{"formula": "CoPt7", "sg": "Fm-3m", "case": "on the lattice of Ru7Co", "xc": "PBEsol+DMFT", "maximum dynamically screened moment of a d shell in the paramagnetic state [μ_B]": 1.552, "maximum instantaneous local moment of a d shell [μ_B]": 1.853, "quasiparticle mass renormalization": 2.203}
{"formula": "Hf2NbVN4", "sg": "P-1", "case": "P-1 order with 80% unlike pairs", "xc": "PBEsol+DMFT", "maximum dynamically screened moment of a d shell in the paramagnetic state [μ_B]": 0.291, "maximum instantaneous local moment of a d shell [μ_B]": 1.776, "quasiparticle mass renormalization": 1.366}
{"formula": "gamma-molybdenum monocarbide", "xc": "PBEsol+DMFT", "maximum dynamically screened moment of a d shell in the paramagnetic state [μ_B]": 0.009, "maximum instantaneous local moment of a d shell [μ_B]": 1.704, "quasiparticle mass renormalization": 1.061}
{"formula": "MoWMg2", "sg": "P4mm", "xc": "PBEsol+DMFT", "maximum dynamically screened moment of a d shell in the paramagnetic state [μ_B]": 0.140, "maximum instantaneous local moment of a d shell [μ_B]": 1.739, "quasiparticle mass renormalization": 1.069}
{"formula": "CuMn3", "sg": "Pmmn", "case": "-2.25% uniaxial strain along [001], other dimensions held", "xc": "PBEsol+DMFT", "maximum dynamically screened moment of a d shell in the paramagnetic state [μ_B]": 0.754, "maximum instantaneous local moment of a d shell [μ_B]": 2.197, "quasiparticle mass renormalization": 1.820}
{"formula": "In4Cu3Co", "sg": "P4/mmm", "xc": "PBEsol+DMFT", "maximum dynamically screened moment of a d shell in the paramagnetic state [μ_B]": 0.518, "maximum instantaneous local moment of a d shell [μ_B]": 1.426, "quasiparticle mass renormalization": 1.609}
{"formula": "Ni3PdZr2HfSb4", "sg": "Pm", "xc": "PBEsol+DMFT", "maximum dynamically screened moment of a d shell in the paramagnetic state [μ_B]": 0.056, "maximum instantaneous local moment of a d shell [μ_B]": 0.978, "quasiparticle mass renormalization": 1.118}
{"formula": "VSi4C4Sn", "sg": "Cm", "xc": "PBEsol+DMFT", "maximum dynamically screened moment of a d shell in the paramagnetic state [μ_B]": 0.803, "maximum instantaneous local moment of a d shell [μ_B]": 1.926}
{"formula": "Co2NiIn3", "sg": "I4/mmm", "case": "I4/mmm order with 67% unlike pairs", "xc": "PBEsol+DMFT", "maximum dynamically screened moment of a d shell in the paramagnetic state [μ_B]": 0.474, "maximum instantaneous local moment of a d shell [μ_B]": 1.414, "quasiparticle mass renormalization": 1.767}
{"formula": "V4MgCaO10", "sg": "Amm2", "xc": "PBEsol+DMFT", "maximum dynamically screened moment of a d shell in the paramagnetic state [μ_B]": 1.024, "maximum instantaneous local moment of a d shell [μ_B]": 1.595}
{"formula": "PdTa7", "sg": "Pm-3", "xc": "PBEsol+DMFT", "maximum dynamically screened moment of a d shell in the paramagnetic state [μ_B]": 0.031, "maximum instantaneous local moment of a d shell [μ_B]": 0.915, "quasiparticle mass renormalization": 1.004}
{"formula": "FeCuO3", "sg": "R-3", "xc": "PBEsol+DMFT", "maximum dynamically screened moment of a d shell in the paramagnetic state [μ_B]": 1.983, "maximum instantaneous local moment of a d shell [μ_B]": 2.314}
{"formula": "RuTiZrPb3O9", "sg": "Amm2", "case": "+1.2% biaxial strain in the (100) plane", "xc": "PBEsol+DMFT", "maximum dynamically screened moment of a d shell in the paramagnetic state [μ_B]": 1.495, "maximum instantaneous local moment of a d shell [μ_B]": 1.952, "quasiparticle mass renormalization": 4.148}
{"formula": "Sn3In2Pd3", "sg": "R-3m", "xc": "PBEsol+DMFT", "maximum dynamically screened moment of a d shell in the paramagnetic state [μ_B]": 0.013, "maximum instantaneous local moment of a d shell [μ_B]": 0.657, "quasiparticle mass renormalization": 1.009}
{"formula": "CoPt2Cu2", "sg": "P-3m1", "case": "on the lattice of CoNi2Cu2", "xc": "PBEsol+DMFT", "maximum dynamically screened moment of a d shell in the paramagnetic state [μ_B]": 0.890, "maximum instantaneous local moment of a d shell [μ_B]": 1.628, "quasiparticle mass renormalization": 1.880}
{"formula": "Ni4Zr2HfGe4", "sg": "Immm", "case": "+0.5% uniaxial strain along [100]", "xc": "PBEsol+DMFT", "maximum dynamically screened moment of a d shell in the paramagnetic state [μ_B]": 0.056, "maximum instantaneous local moment of a d shell [μ_B]": 1.001, "quasiparticle mass renormalization": 1.201}